Simulation summary

Formula	Case	Method	Remark	Result
Rh(111) with an adatom	reaction Rh(hfac)2* + Hhfac(g) → Rh(hfac)3* + 0.5 H2(g) at the added Rh atom (originally bonded to 3 Rh), 1.55 nm² cell	r2SCAN+rVV10	not checked against measurements; a state may be metastable; crowded by its periodic images; its electronic state is in doubt; r2SCAN+rVV10's magnetism here may be an artefact	reaction energy of the ligand's uptake -0.92 eV
amorphous Si3N4 with surface densities of 4.3 NH2 and 4.3 NH per nm²	reaction N-H* + Ru(EtCp)2 → N-Ru(EtCp)* + EtCpH (Ru(EtCp)2 = bis(ethylcyclopentadienyl)ruthenium) at a full inhibitor layer of butyltrihydroxysilane (bound by Si(nBu)(OH)3 + NH2* → SiC4H11O3* + NH3; 3.4 per nm²), 1.16 nm² supercell, gas pressure 10 Pa	transition-state theory on optB88-vdW//r2SCAN+rVV10	not checked against measurements; from a constrained structure, not a true saddle; its edge-sharing tetrahedra may be unusually reactive; one patch of a glass that a learned potential made; the slab has a lower form; with estimated vibrations	log10 k_fwd (k_fwd in s⁻¹, adsorbed reactant) at 250 °C -48.8
elemental silicon	substitutional indium dopant (InSi), charge state -1	r2SCAN	such values missed their lab check; one k-point can split like atoms by about 0.3 eV; the frozen core may make Si's shifts 10 to 20% too large	Si 2p core-electron binding energy shift ΔCEBE referenced to defect-free bulk (initial-state model, mean of 4 atoms at a distance of 2.5 Å from the defect centre) -0.78 eV; Si 2p core-electron binding energy shift ΔCEBE referenced to defect-free bulk (initial-state model, mean of 11 atoms at a distance of 3.9 Å from the defect centre) -0.33 eV
Sn substituting for Se in free-standing monolayer InSe	-	HSE06	-	thermodynamically stable charge state with the Fermi level at mid-gap 0.00 e; most positive thermodynamically stable charge 1 e; lower end of the range of stable charges -1 e
In-Ga-Zn oxide (amorphous, 2:1:2 metal atomic ratio)	In atom (bonded to 6 O; to 5 O without the defect; 3.17 Å from the defect) at interstitial H (charge -1; as H on metal; nearest metals Ga at 1.7 Å, In at 1.9 Å, In at 3.0 Å, Ga at 3.0 Å and In at 3.2 Å)	LAK on r2SCAN geometries	such values missed their lab check, which had only other elements; a learned potential made the glass; usually not the lowest form at this charge	¹¹⁵In nuclear quadrupole coupling constant (C_Q) -240 MHz
hydroxylated monoclinic ZrO2(-111) facet bearing 4.5 bridging OH groups per square nanometer	reaction [C4H8O]H* + Hf(NMe2)4 → [C4H8O]Hf(NMe2)3* + HNMe2 (Hf(NMe2)4 = tetrakis(dimethylamido)hafnium) at a full inhibitor layer of butanal (bound by butanal + H* → C4H9O*; 3.0 per nm²), less one molecule per cell,, in-plane cell area 1.33 nm²	r2SCAN+rVV10	an unconfirmed saddle	q_B(reacting H, TS) from Bader charge analysis 0.57 e; q_B(reacting O, TS) from Bader charge analysis -1.21 e; q_B(reacting Hf, TS) from Bader charge analysis 2.45 e; q_B(reacting N, TS) from Bader charge analysis -1.25 e
m-Hf0.5Zr0.5O2 (111) slab in vacuum (P21/c, 5 cation layers)	Hf and Zr on alternate atomic planes, top and bottom surfaces each with 1 × (2 F in place of one O) per 49 Å² cell	r2SCAN+rVV10	not checked against measurements	surface formation energy (mean of both faces, relative to the crystal and free HF and H2O at 0 K) 0.83 J/m^2; energy with respect to the bulk monoclinic (P21/c) phase and isolated HF and H2O molecules at 0 K 254.6 meV per cation; reaction energy ΔE_r of the pristine film with HF, releasing H2O, per O replaced by 2 F (negative if favourable) -2.479 eV; absolute value of the vacuum-level discontinuity across the film 0.03 eV; change in ionization potential relative to the bare film (from the bulk VBM, averaged over both surfaces) 0.69 eV
Pt(MeCp)(CH2)(CH3)2 adsorbed on Si-terminated PtSi(011) (axes b < a < c)	-	RPBE//rev-vdW-DF2	the same calculation in rev-vdW-DF2 missed its lab check	energy of formation from Pt(s), CH4(g) and H2(g) 10.45 eV
Mo(CH3NCH2) adsorbed on the Si-terminated Mo3Si(110) surface	-	rev-vdW-DF2	this method missed its lab check	formation energy referenced to solid Mo and gas-phase CH4, NH3 and H2 2.17 eV
single Sb impurity in carbon-doped silicon oxide (SiCOH) with 25% CH2 bridging	lowest-energy site per supercell, averaged over supercells	PBEsol on r2SCAN geometries	not checked against measurements; the glass is a bond-switching model	(+1/0) defect level above the top of the valence band 1.83 eV; (0/-1) defect level above the top of the valence band 3.63 eV
reaction cyclo[CCCHCHCHCH]* → CHCHCHCHCC* on Mo/N-terminated β-Mo2N(001)	-	rev-vdW-DF2	-	C–C separation in the transition state of the bond undergoing scission 2.13 angstrom; ν‡ (magnitude of the imaginary frequency, fixed slab) 341 cm-1; q_Bader(ads) at the TS -1.40 e; zero-point energy contribution to the forward activation barrier -0.10 eV
isolated neutral Zr–Tl atom pair	lowest-energy electronic solution found, head-on encounter, energy as E_CM	scalar-relativistic r2SCAN	not checked against measurements	minimum internuclear distance at a collision energy of 300 eV 0.984 angstrom; minimum internuclear distance at a collision energy of 1000 eV 0.736 angstrom; minimum internuclear distance at a collision energy of 3000 eV 0.535 angstrom
gaseous CuMe⁺	doublet, cation of: methylcopper	ωB97X-D3(BJ)	-	Hirshfeld charge of the copper atom 0.81 e; net Hirshfeld charge on the Me ligand 0.18 e; Cu Hirshfeld spin population 0.41; Hirshfeld spin on the Me ligand 0.59
gaseous Si(tBu)F3	name: (tert-butyl)trifluorosilane	ωB97X-D3(BJ)	-	zero-point energy correction 3.594 eV
3C-SiC (F-43m) with In on 6.25% of the C sites (3.0×10²¹ cm⁻³)	periodic array of neutral dopants, at the undoped r2SCAN lattice	r2SCAN	not checked against measurements	average relative change in lattice parameter for an unconstrained cell 2.255 %; Δa/a per unit doping concentration 7.46 Å³; calculated strain-induced band-gap shift (dopant lattice strain only) 0.044 eV
the aqueous conversion of [Cu(C2H6O2)(H2O)5]²⁺ (octahedral, doublet, ligand bound by 1 alcohol OH, protonated at alcohol O and coordinated alcohol O) to [Cu(C2H6O2)(H2O)4]²⁺ (square pyramidal, doublet, ligand bound by 1 alcohol OH, protonated at alcohol O and coordinated alcohol O)	balanced by liquid water; ligand, in any protonation state: ethylene glycol	LC-ωPBE-D3(BJ)/SMD//B3LYP-D4 with no outer waters	not checked against measurements	standard-state Gibbs free energy change (25 °C) 6.9 kJ/mol
reaction CF3SF5(g) → SF5(g) + CF3(g)	parent molecule: trifluoromethylsulfur pentafluoride	PBE0-D3(BJ)//ωB97X-D3(BJ)	not checked against measurements	BDE(0 K) 2.53 eV
non-crystalline Ga-Zn oxide of metal composition Ga:Zn = 1:2	Zn atom (bonded to 4 O; 3.89 Å from the defect) at an O vacancy (charge 0; the missing O was bonded to 2 Ga and 1 Zn; nearest metals Ga at 1.5 Å, Ga at 1.6 Å, Zn at 2.0 Å, Zn at 2.7 Å and Zn at 3.6 Å)	HSE06 on r2SCAN geometries	such values missed their lab check; a learned potential made the glass	electric quadrupole interaction constant C_Q(⁶⁷Zn) 12.4 MHz
Ga–N bond cleavage in GaCl2(H2O)-NH2 (a cluster model of GaN) by HBr in aqueous solution	with 3 extra waters treated explicitly, 1 mol L⁻¹ preassembled etchant, metal first coordinates the incoming group	ωB97M-V/SMD//B3LYP-D4	this method missed its lab check; includes the metal's uptake of water; the metal may hold too few waters	ΔG of the reactant complex vs. separated reactants (25 °C) -5.7 kJ/mol; free energy of the Ga–Br bond-forming transition state TS1 relative to the isolated reactants at 25 °C 19.6 kJ/mol; relative free energy of the pre-cleavage intermediate carrying a new non-aqua ligand on the metal (25 °C, sum of isolated reactants set to zero) -8.1 kJ/mol; Gibbs energy of the Ga–N cleavage/H-transfer transition state TS2 at 25 °C relative to the reactants at infinite separation 42.8 kJ/mol; product-complex free energy at 25 °C, referenced to the free reactants -24.3 kJ/mol
2H-tungsten(IV) sulfide	manganese-on-tungsten substitution (MnW)	HSE06	less sure for a partly filled d or f shell; a charge may not be stable; this method missed its lab check	(+1/0) defect level above the top of the valence band 0.01 eV; (+1/0) defect level below the bottom of the conduction band 1.58 eV
the gas-phase abstraction In(CH3)3 + H → In(CH2)(CH3)2 + H2	-	ωB97M-V//ωB97X-D3(BJ)	-	κ_Eck at 100 °C for the highest-lying TS 4.4; κ_Eck at 200 °C for the highest-lying TS 2.4; κ_Eck at 300 °C for the highest-lying TS 1.8; κ_Eck at 400 °C for the highest-lying TS 1.6
adsorbate-free Ru(0001)	O atom (bonded to H and C) of intact adsorbed acetic acid, adsorbed at a surface density of 0.99 × 10¹⁴ per cm²	r2SCAN ΔSCF on r2SCAN+rVV10 geometries	-	O 1s BE (vs. E_F, one-point calibration to experiment) 533.18 eV
orthorhombic iridium monosilicide	after r2SCAN structural relaxation, unit cell with b < a < c	LAK + Boltzmann transport with a constant mean free path	the same calculation in r2SCAN missed its lab check; the lattice has imaginary phonons at 295 K in one or more functionals; so anisotropic that a polycrystal's value can lie far from the mean	ordinary low-field Hall coefficient R_H for B ∥ a at 295 K (negative for electrons) 5.74 ×10⁻¹⁰ m³/C; initial slope dρ_H/dB of the ordinary Hall resistivity for B ∥ b at 295 K (negative if electron-like) 3.94 ×10⁻¹⁰ m³/C; low-field ordinary Hall coefficient R_H at 295 K for B ∥ c 3.52 ×10⁻¹⁰ m³/C; directionally averaged low-field Hall coefficient R_0 at T = 295 K 4.40 ×10⁻¹⁰ m³/C
adsorbate-free Mo(110)	reaction CoCp(CO)2 → Co(C5H5)(CO)* + CO* (dissociative adsorption), in-plane supercell area 1.12 nm²	r2SCAN+rVV10	-	ΔE_ZPE of the intrinsic activation barrier (adsorbed state → TS) -0.03 eV; ZPE(TS) − ZPE(separated reactants) -0.10 eV; change in zero-point energy on adsorption, before reaction -0.06 eV; ΔZPE of reaction (separated reactants → product) -0.08 eV
B in place of Al paired with Sc in place of Al at the 180° domain wall on (10-10) in wurtzite AlN	the zigzag inversion boundary IDB*, charge 0, defect at (0.333, 0.667, 0) and (-0.333, 0.333, -0.5) of the non-polar parent's cell, one defect per 93 Å² of wall	HSE06 on r2SCAN+rVV10 geometries	not checked against measurements	defect-to-DW binding energy (positive means attraction) 0.128 eV; absolute domain-to-domain energy difference of the defect 0.082 eV
the gas-phase reaction GaH3(SMe2) → GaH3 + Me2S	-	a collision-limit estimate on PBE0-D3(BJ)	not checked against measurements	log₁₀ of the upper-bound high-pressure-limit rate coefficient in s⁻¹ at 200 °C 8.1; log₁₀ of the upper-bound high-pressure-limit rate coefficient in s⁻¹ at 300 °C 9.5; log₁₀ of the upper-bound high-pressure-limit rate coefficient in s⁻¹ at 400 °C 10.6
gas-phase reaction Sn(CF3)4 → Sn(CF3)3 + CF3	-	r2SCAN-D4//PBE0-D3(BJ)	-	ΔH_diss(298 K) of the bond 226.9 kJ/mol
polar orthorhombic (Pca21) Hf0.5Zr0.5O2 with Y on 6.25% of the cation sites, Ce on 3.12% of the cation sites and compensating vacancies on 1.56% of the O sites	stress-free, one quasi-random Zr15Hf14Y2CeO63 cell, uniform polarization reversal through the tetragonal structure	r2SCAN+rVV10	-	volume per cation at the transition state 34.05 Å³; calculated bandgap energy (at the transition state) 2.46 eV
otherwise H-terminated Al0.25Ga0.75N(0001)	reaction NH3(g) + CH3* → NH2* + CH4(g) (exchange with a surface group; the molecule's H atom bonds to the surface group's C atom, and the rest of the molecule stays on the surface) at a surface Ga atom, three out of four top-layer atoms carry H, as does an Ga next to the site, 1.04 nm² simulation cell	RPBE//r2SCAN+rVV10	not checked against measurements; includes a rearrangement after desorption; one random arrangement of the alloy	energy needed to release the adsorbed product into the gas phase -0.62 eV
O dangling bond (backed by one Si) with Cl in place of the O near the interface of SiO2 on Si(001) (model 3)	5.4 angstroms inside the SiO2 (amorphous) from interface 1	HSE06	one site in one model	M_tot (spin) for charge state 0 0.00 μB; nearest-neighbor distance of the Cl atom, to Si, charge state 0 2.029 angstrom; net atomic charge on the Cl atom from IAO population analysis, charge state 0 -0.31 e
freestanding anatase (I41/amd) TiO2 (001) slab with 6 cation layers	2×2 cell, with 3 × (O replaced by 2 F) on each face per 57 Å² cell	one-shot HSE06 on r2SCAN+rVV10 orbitals and geometries	not checked against measurements; these methods wrongly put other TiO2 phases below rutile	energy relative to the bulk rutile (P42/mnm) phase and free HF and H2O at 0 K -216.7 meV per cation; energy of the parent bulk crystal relative to bulk rutile (P42/mnm) -90.5 meV per cation
gas-phase dissociative ionization e⁻ + AlH2(nPr) → AlH(nPr)⁺ + H + 2 e⁻	-	r2SCAN-D4//ωB97X-D3(BJ)	not checked against measurements	0 K thermochemical threshold energy 9.74 eV